First-principles data

| formula | symmetry | case | method | remark | result | experimental value |
|---|---|---|---|---|---|---|
| Heusler MnNi2Ge | Fm-3m | (110) surface, 6.2 Å film | CHGNet 0.3.0 (machine-learned potential) | - | surface energy per unit area 0.86 J/m2 | - |
| CHfMoN | P3m1 | - | SevenNet-l3i5 (machine-learned potential) | - | enthalpy of formation -0.60 eV atom⁻¹ | - |
| MoSi8Ta2W | Cmm2 | (010) surface, 4.0-Å-thick slab | PET-OMAD-S (machine-learned potential) | - | surface energy per unit area 2.24 J/m2 | - |
| theta-Al2O3 | C2/m | (100) surface, 5.8-Å-thick slab | PBEsol | - | ionization potential 7.03 eV | - |
| W2S3Se | Cm | sheet, 3 layers | r2SCAN | doubtful | E_vac − E_CBM 3.58 eV | - |
| B4 MgO | - | (11-20) surface, 6.6-Å-thick slab | HSE06+D3(BJ) | - | ionization potential 6.77 eV | MgO (Fm-3m): ionisation energy = 6.7 eV (MIES) |
| Al2Ge21Si13Sn6 | P1 | long dopant–dopant distance | r2SCAN | - | d_min(Al–Al) 7.229 Å | - |
| ordered Cd0.5Zn0.5O | - | thin film exposing the (11-20) face, ~8 Å thick, indexed on the ordered crystal's axes, outermost Cd replaced by Hg | r2SCAN | - | ionization potential 6.30 eV | - |